First-principles data

1. Ge₄Ir₂Ni, (001)-oriented film, film thickness ~11 Å, plane indexed on the ordered lattice, Co replacing the outermost Ir atoms: optB88-vdW density of states within about 0.2 eV of the Fermi energy 0.625 states/eV per atom
2. Pd₄RhTi₅ (P4/mmm): PBEsol density of states within about 0.2 eV of the Fermi energy 1.196 states/eV per atom, G_VRH 59.74 GPa, VRH-averaged elastic modulus E 161.4 GPa, elastic constant C11 248.2 GPa, elastic constant C12 127.2 GPa, elastic constant C13 152.3 GPa
3. Fe₅Ga(110) slab (C2/m), 10.4 Å thick film: PBEsol density of states within about 0.2 eV of the Fermi energy 0.930 states/eV per atom, degree of spin polarisation around EF -27.10 %, maximum site-projected spin moment 2.629 μ_B
4. Ag₅Sc₄Zr(101) slab (P4/mmm), 9.9 Å thick film: r²SCAN+SOC density of states within about 0.2 eV of the Fermi energy 0.998 states/eV per atom
5. B₂CNi₂Yb (I4/mmm): MS0 density of states within about 0.2 eV of the Fermi energy 0.197 states/eV per atom
6. BaZrIr (P4/nmm), (100) surface, 14.0 Å film: r²SCAN+SOC density of states within about 0.2 eV of the Fermi energy 1.030 states/eV per atom
7. YZr5Zn6 (Immm), (001) surface, 14.1 Å film: r2SCAN density of states within about 0.2 eV of the Fermi energy 0.734 states/eV per atom
8. BaZnAl2 (R-3m), (11-20) surface, 6.5 Å film: HSE06 density of states within about 0.2 eV of the Fermi energy 0.411 states/eV per atom
9. BIr(112̄0) slab (P6̄m2), 13.6 Å thick film: HSE06 density of states within about 0.2 eV of the Fermi energy 0.297 states/eV per atom
10. BaDy2NiO5 (Immm), (100) surface, 7.5 Å film: PBEsol density of states within about 0.2 eV of the Fermi energy 1.440 states/eV per atom, degree of spin polarisation around EF -99.93 %, maximum site-projected spin moment 4.875 μ_B
11. CoHf₆Pd₂ (Amm2): r2SCAN density of states within about 0.2 eV of the Fermi energy 0.980 states/eV per atom
12. GaMnSi(001) slab (I4/mmm), 9.2 Å thick film: r2SCAN density of states within about 0.2 eV of the Fermi energy 0.413 states/eV per atom